Computed values

crystal & symmetry & observed & method & result \\
\hline
Dy2MgPd2 & No. 127 & - & r²SCAN & crystal density 8.52 g/cm³; formation energy with respect to competing phases -1 meV/atom; density of states at the Fermi level 0.68 per eV per atom \\
Cs3Sn2Br9 & No. 156 & - & r²SCAN+rVV10 & crystal density 4.48 g/cm³; formation energy with respect to competing phases 6 meV/atom; E_coh 3.03 eV/atom \\
Th2Rh2In & No. 127 & - & r²SCAN & crystal density 11.41 g/cm³; E_coh 5.96 eV/atom; density of states at the Fermi level 0.56 per eV per atom \\
Nd4CdS5F4 & No. 129 & - & PBEsol & crystal density 6.15 g/cm³ \\
CuRh3Te6 & No. 148 & - & r²SCAN & crystal density 8.17 g/cm³; formation energy with respect to competing phases 41 meV/atom; E_coh 3.77 eV/atom; density of states at the Fermi level 0.44 per eV per atom \\
Li3GaN2 (lithium gallium nitride) & No. 206 & density = 3.35 g/cm³ (cubic, experimental, not X-ray density) & r²SCAN & crystal density 3.61 g/cm³; formation energy with respect to competing phases -149 meV/atom; E_coh 3.52 eV/atom \\
Tl2HgSnS4 & No. 121 & density = 6.876 g/cm³ (tetragonal, calculated from X-ray cell) & r²SCAN+rVV10 & crystal density 6.98 g/cm³; formation energy with respect to competing phases 15 meV/atom; E_coh 3.09 eV/atom \\
TcAlGe & No. 43 & - & r²SCAN & crystal density 7.74 g/cm³; formation energy with respect to competing phases 22 meV/atom; E_coh 5.01 eV/atom \\
monoclinic lithium carbonate & - & density = 2.09 g/cm³ (zabuyelite, single crystal, 289 K, heavy liquid) & r²SCAN & crystal density 2.12 g/cm³; formation energy with respect to competing phases -230 meV/atom; E_coh 5.24 eV/atom \\
Cs6AcSc(AsO4)4 & No. 12 & - & r²SCAN & crystal density 5.02 g/cm³; E_coh 4.62 eV/atom \\
CaMgPd6 & No. 123 & - & r²SCAN & crystal density 9.04 g/cm³; formation energy with respect to competing phases 34 meV/atom; E_coh 4.04 eV/atom; density of states at the Fermi level 0.84 per eV per atom \\
NdCuAl3 & I4mm & - & r²SCAN & crystal density 5.08 g/cm³; formation energy with respect to competing phases -26 meV/atom; density of states at the Fermi level 0.25 per eV per atom \\
ScGeTe & No. 139 & - & r²SCAN+rVV10 & crystal density 6.19 g/cm³; formation energy with respect to competing phases 142 meV/atom; E_coh 4.46 eV/atom; density of states at the Fermi level 0.43 per eV per atom \\
Sc3IrGa3Ge2 & No. 46 & - & r²SCAN & crystal density 7.03 g/cm³; formation energy with respect to competing phases 154 meV/atom; E_coh 4.64 eV/atom; density of states at the Fermi level 0.23 per eV per atom \\
Hf5Sn2N4 & No. 164 & - & r²SCAN & crystal density 12.24 g/cm³; E_coh 6.59 eV/atom; density of states at the Fermi level 0.369 per eV per atom \\
ErPdGa2 & No. 63 & - & r²SCAN & crystal density 9.56 g/cm³; formation energy with respect to competing phases -35 meV/atom; density of states at the Fermi level 0.38 per eV per atom \\